compound  space group  case  experiment  functional  electron affinity [eV]
rock-salt BaO  #225  (001) surface plane, 8.4 Å thin film  BaO (Fm-3m): electron affinity = 1 eV (single crystal, approximate value, optical)  r²SCAN+D3(BJ)  0.8